| Formula | System | Theory | Remark | Binding energy relative to the free atom (positive = bound) [eV] |
|---|---|---|---|---|
| single Zn atom adsorbed on the bare (001) surface of W₂N in the tetragonal β-Mo₂N structure | no chemical reaction with the support | r²SCAN+rVV10 | this method missed its lab check; the program warned about an electronic state; the slab's magnetism may be an artefact; the surface is metastable, as it has a lower form | 2.11 |
| single Re adatom on Si(111) passivated by one CH₃ per top-layer Si atom | no chemical reaction with the support | PBEsol | the same calculation in r2SCAN+rVV10 missed its lab check; rests on an intact structure that is metastable against reacting with the surface | 0.08 |
| a single Fe adatom on bare WC(0001), ending in W | unreacted with the surface | RPBE | the same calculation in r2SCAN+rVV10 missed its lab check | 3.71 |
| a single Ta adatom on bare wurtzite ZnO(10-10) | including any reaction with the surface | PBEsol | the same calculation in r2SCAN+rVV10 missed its lab check; may include a change of the surface itself; it reacts with the surface, and a lower structure may well be missing | 9.45 |